{"compound": "Br3Cl3Cs2Ge2", "space_group": "P-4m2", "method": "LDA", "average volume per atom [Å³/atom]": 29.3}
{"compound": "RuCo2PdSi8", "space_group": "P4/mmm", "method": "PBEsol", "mean density of states in a window of roughly ±0.4 eV centred on EF [states/eV per atom]": 0.328}
{"compound": "Cd2MgSeTe2", "space_group": "Cm", "system": "-1.5% axial strain in the [010] direction", "method": "r2SCAN+D4", "average volume per atom [Å³/atom]": 31.9}
{"compound": "wurtzite BeO", "space_group": "P63mc", "system": "+3.6% biaxial strain in the (0001) plane", "method": "r2SCAN", "theoretical minimum direct band gap [eV]": 7.438, "lab value": "unstrained BeO (P63mc): band gap = 10.5 eV"}
{"compound": "AsGaIn2P2", "space_group": "Imm2", "method": "HSE06@PBE", "theoretical minimum direct band gap [eV]": 1.448}
{"compound": "Ag4FCl3", "space_group": "P4/mmm", "method": "HSE06@PBE", "theoretical minimum direct band gap [eV]": 3.641}
{"compound": "Mo2N3W", "space_group": "P-6m2", "system": "-2% axial strain in the [0001] direction", "method": "PBEsol", "strain averaged over the two transverse directions [%]": 0.589}
{"compound": "In4As3N", "space_group": "P-43m", "method": "rVV10", "average volume per atom [Å³/atom]": 26.1}
{"compound": "SnPbGe2", "space_group": "R3m", "system": "+1% uniaxial strain along [0001]", "method": "MACE-MPA-0 (machine-learned potential)", "average volume per atom [Å³/atom]": 30.5}
{"compound": "Ge2SnSiO8", "space_group": "Pmmm", "method": "SevenNet-0 (machine-learned potential)", "B0 [GPa]": 216}
{"compound": "Ge3Si2Sn", "space_group": "Imm2", "method": "PBE", "average volume per atom [Å³/atom]": 24.4}
{"compound": "SSn4Te3", "space_group": "Pm", "method": "MACE-MPA-0 (machine-learned potential)", "formation enthalpy [eV atom⁻¹]": -0.32}